First-principles data

ωB97M-V/SMD//B3LYP-D4 predicts that aqueous-phase scission of the silicon–germanium bond in SiH<sub>2</sub>(GeH<sub>3</sub>)-GeH<sub>3</sub> (a molecular model for SiGe) by the OH⁻ ion (3 further explicit waters, etchant at 1 mol/L, associative path) (remark: this method missed its lab check; no saddle was found, so a constrained structure stands in for it) has an electronic energy of the silicon–germanium bond cleavage transition state (TS2) referenced to the infinitely separated reactants of -33.3 kJ mol⁻¹.

ωB97M-V/SMD//B3LYP-D4 predicts that Si-H bond oxidation by H<sub>2</sub>O<sub>2</sub> in aqueous solution (Si cluster model Si(SiH<sub>3</sub>)<sub>2</sub>(OH)-H) (3 further explicit waters, etchant at 1 mol/L, multistep oxidation) (remark: this method missed its lab check; probably too high, as this functional overestimates saddles with a long O-O bond) has an electronic energy of the second transition state relative to the separated reactants (H-O forms, Si-H breaks, O-O breaks and 2 H transfers) of 75.7 kJ/mol.

ωB97M-V/SMD//B3LYP-D4 predicts that the aqueous cleavage of the Si-Si bond of SiF-Si at a corner of a ten-atom cage cut from silicon and capped with H, as on a (111) face (a cluster model of silicon) by HF (3 further explicit waters, etchant at 1 mol/L, associative path) (remark: this method missed its lab check; no saddle was found, so a constrained structure stands in for it) has an E<sub>el</sub>(TS2, Si–Si breaking) − E<sub>el</sub>(separated reactants) of 43.8 kJ mol⁻¹.

ωB97M-V/SMD//B3LYP-D4 gives the aqueous cleavage of the Zn-O bond of Zn(OH)(H2O)2-OIn(OH)2(H2O) (a cluster model of an oxide of In, Ga, Zn or Sn, such as IGZO or ITO) by oxalic acid (3 further explicit waters, etchant at 1 mol/L, a path on which the metal first binds the new group) (remark: this method missed its lab check; the vibrations don't confirm a saddle; includes the metal's uptake of water; the metal may hold too few waters; forms with a further bridge, which can be much lower, were left out) a relative electronic energy of TS2 (Zn–O bond forming, separated reactants = 0) of -149.1 kJ mol⁻¹.

ωB97M-V/SMD//B3LYP-D4 gives the breaking of the Mo-O bond in a cluster model of MoO<sub>3</sub>, MoO<sub>2</sub>(OH)-OMoO<sub>2</sub>OH, on reaction with NH<sub>3</sub> in the aqueous phase (3 further explicit waters, etchant at 1 mol/L, a path on which the metal first binds the new group) (remark: this method missed its lab check; the vibrations don't confirm a saddle; includes the metal's uptake of water; the metal may hold too few waters; forms with a further bridge, which can be much lower, were left out) an electronic energy of the molybdenum–oxygen bond cleavage transition state (TS2) referenced to the infinitely separated reactants of -76.5 kJ mol⁻¹.